- Mg2HfTiN4 (P2/m): r2SCAN meta-GGA hole mass (harmonic mean over directions) 0.446 m_e
- Mg2Al2S2Se3 (P-3m1): MGGAC hole mass (harmonic mean over directions) 0.656 m_e